{"formula": "baddeleyite-type HfO2", "case": "tungsten at the hafnium position adjacent to an interstitial hydrogen atom, overall spin moment 0 μB when the defect charge is +3, 1 μB when it is +2", "xc": "HISS", "remark": "the pair isn't bound at some charges; the host also self-traps holes; such barriers missed their lab check, and real ones can be far lower", "ΔEb for hole capture, q = +2 (classical, from potential energy curves along the configuration coordinate) [eV]": 1.12, "non-radiative hole-capture barrier by Marcus theory, starting from charge state +2 [eV]": 0.95}
{"formula": "grain-boundary diffusion of Ag in the fcc Cu Σ5 (001) twist boundary", "xc": "DFT-r2SCAN", "remark": "this method missed its lab check", "energy change on segregation from the lowest-energy site in bulk Cu (negative if energetically favourable) [eV]": -0.52}
{"formula": "a-InGaZnO (In:Ga:Zn = 2:3:1)", "case": "O atom (bonded to 1 In, 1 Ga and 1 Zn at 1.84 to 2.12 Å), pristine, quenched model 8", "xc": "LAK on r2SCAN geometries", "remark": "such values missed their lab check; a learned potential made the glass", "¹⁷O quadrupolar coupling constant C_Q [MHz]": 4.05}
{"formula": "silicon monovacancy near the interface of Si3N4 with the (111) face of silicon", "case": "4.6 Å into the Si from interface 1, Si coordination 4", "xc": "DFT-HSE06", "remark": "one site in one model; one charge is only metastable; a nearby site is lower; a lower state of another sort isn't counted; this method missed its lab check", "energy of the +2/+1 charge transition level above the valence-band maximum of silicon [eV]": -0.33, "thermodynamic transition level (+2/+1), energy below the conduction band minimum of Si [eV]": 1.45, "defect level (+2/+1) above EV of a-Si3N4 [eV]": 1.13, "conduction band minimum of amorphous Si3N4 minus the (+2/+1) charge transition level [eV]": 3.31}
{"formula": "Ni3Si", "sg": "Pm-3m", "case": "silver at the nickel position", "xc": "DFT-r2SCAN", "partial charge on silver from Bader analysis [e]": -0.27, "magnetic moment on the Ag atom [μ_B]": 0, "trace of the relaxation volume tensor [Å3]": 7.5, "nearest Ag–Ni separation [Å]": 2.52, "nearest Ag–Si separation [Å]": 2.58}
{"formula": "interstitial O atom in the vicinity of the a-HfO2/a-InGaZn4O7 interface", "case": "d = 2.4 Å from interface 1 into a-HfO2, first shell: 3 Hf / 1 O (charge +2), 4 Hf (charge -2)", "xc": "HISS", "remark": "one site in one model; includes a wider rearrangement of the stack; the defect moves or rebonds away from this site; not converged with the cell's size; the same calculation in HSE06 missed its lab check", "defect effective U parameter centered on charge state -1 [eV]": -1.91}
{"formula": "amorphous In-Zn oxide (In:Zn = 1:5)", "case": "O atom (bonded to 1 In and 3 Zn; 3.07 Å from the defect) at an O vacancy (charge 0; the missing O was bonded to 2 In and 2 Zn; nearest metals In at 1.7 Å, Zn at 1.9 Å, Zn at 2.1 Å, In at 2.9 Å and Zn at 3.2 Å)", "xc": "DFT-r2SCAN", "remark": "not checked against measurements; a learned potential made the glass; it may ionize in a larger cell; with the core hole its sign may differ", "O 1s binding energy shift in the initial-state approximation, relative to the O mean in the pristine film [eV]": -0.08, "initial-state O 1s core-level binding energy shift relative to the same atom in the defect-free structure [eV]": -0.10}
{"formula": "hydroxylated α-Al2O3(0001) surface with 15.3 nm⁻² of bridging OH", "case": "reaction O-AlMe(OiPr)* + N2O → O-Al(OMe)(OiPr)* + N2 (oxidant's insertion; following O-H* + AlMe2(OiPr) → O-AlMe(OiPr)* + CH4; the grafted Al is bonded to one O and one OH of the surface), 1.37 nm² surface cell", "xc": "HSE06-D3(BJ)//r2SCAN+rVV10", "remark": "not checked against measurements", "E_ads before reaction (negative = bound) [eV]": -0.38, "overall reaction energy ΔE (isolated reactants → isolated products) [eV]": -3.30, "reaction energy from isolated reactants to adsorbed products (before desorption) [eV]": -3.51, "desorption energy of the gas-phase product [eV]": 0.21}
{"formula": "AlN", "case": "antimony at the nitrogen position, charge +3, spin 3/2, about C3v symmetry, nucleus: N with 4 Al at 1.83 to 1.92 Å, 3.17 Å from the atom with the most spin, mean of 6 alike", "xc": "r2SCAN on HSE06 geometries", "remark": "the ground state is unsure", "spin density integrated over the atom's Voronoi cell [electrons]": 0.088}
{"formula": "H-covered Ge(110) with one adatom bound to each topmost Ge", "case": "etch step (*Ge)(*GeH)2GeF + H2O(g) → (*GeH)2GeF(OH) + *GeH (H2O breaking the Ge-Ge back bond), 1.36 nm² supercell", "xc": "rev-vdW-DF2//r2SCAN+rVV10", "remark": "r2SCAN+rVV10 missed its lab check on barriers", "forward barrier from the adsorbed state [eV]": 1.30, "ETS (relative to separated reactants) [eV]": 1.02, "reverse barrier [eV]": 0.72}
{"formula": "a-InGaZnO (In:Ga:Zn = 2:1:3)", "case": "In atom (bonded to 6 O; 3.78 Å from the defect) at an O vacancy (charge +2; the missing O was bonded to 2 In and 2 Zn; nearest metals Zn at 2.1 Å, In at 2.3 Å, In at 2.3 Å, Zn at 2.4 Å and Zn at 3.5 Å)", "xc": "LAK on r2SCAN geometries", "remark": "such values missed their lab check, which had only other elements; a learned potential made the glass", "¹¹⁵In quadrupolar coupling constant C_Q [MHz]": 357}
{"formula": "homogeneous gas reaction in which Co(CO)2(NO) oxidatively adds HBr to afford CoHBr(CO)2(NO)", "xc": "PBE0-D3(BJ)//ωB97X-D3(BJ)", "remark": "the same calculation in ωB97M-V missed its lab check on transition metals' reaction enthalpies; spin-contaminated; the path may end in a higher isomer of the product", "H(products) − H(reactants) at 298 K [kJ mol⁻¹]": -38.0}
{"formula": "β-Ga2O3", "sg": "C2/m", "case": "sulfur at the oxygen position adjacent to a vacancy on the oxygen sublattice, charge +1, spin 1/2, on the O site with 3 Ga at a mean 1.91 Å and the O site with 3 Ga at a mean 1.91 Å, about C1 symmetry, nucleus: O with 3 Ga at 1.84 to 1.95 Å, 1.86 Å from the atom with the most spin", "xc": "DD-PBE0 on HSE06 geometries", "remark": "this charge is never the stable one", "¹⁷O A_iso [MHz]": -57.4, "A_dip(¹⁷O) (A∥ = A_iso + 2A_dip) [MHz]": -11.0, "¹⁷O nuclear quadrupole coupling e²Qq/h [MHz]": 6.69, "spin density integrated over the atom's Voronoi cell [electrons]": 0.068}
{"formula": "wurtzite Zn0.67Mg0.33O with Si on 2.08% of the cation sites and compensating vacancies on 2.08% of the cation sites", "case": "stress-free, one quasi-random Zn30Mg16SiO48 cell", "xc": "r2SCAN+rVV10", "volumetric mass density [g/cm3]": 4.661, "effective polar-mode frequency perpendicular to the c-axis [cm⁻¹]": 422, "effective polar phonon frequency (∥ c) [cm⁻¹]": 393}
{"formula": "the reaction Si2Cl6* → 2 SiCl3* on Si-terminated tetragonal MoSi2(112) precovered with 1.8 C6H6 per nm²", "case": "1.65 nm² cell", "xc": "rev-vdW-DF2", "remark": "this method missed its lab check on clean surfaces' barriers; only an estimate, as no saddle converged; further bonds break past the saddle", "reaction barrier measured from the adsorbed reactant [eV]": 1.05, "transition-state energy relative to the gas-phase reactant [eV]": 0.31}
{"formula": "a-InGaZnO (In:Ga:Zn = 1:4:1)", "case": "Ga atom (neighbours O at 1.81, 1.81 and 1.84 Å; H at 1.57 Å; nearest metal Ga at 3.01 Å; 1.57 Å from the defect) at interstitial H (charge -1; as H on metal; nearest metals Ga at 1.6 Å, Ga at 1.8 Å, Zn at 2.8 Å, Ga at 3.1 Å and In at 3.2 Å)", "xc": "HSE06 on r2SCAN geometries", "remark": "such values missed their lab check; a learned potential made the glass; usually not the lowest form at this charge; the sign means little, as η is near 1", "gallium-71 quadrupolar coupling C_Q [MHz]": -5.8, "ηQ": 0.96}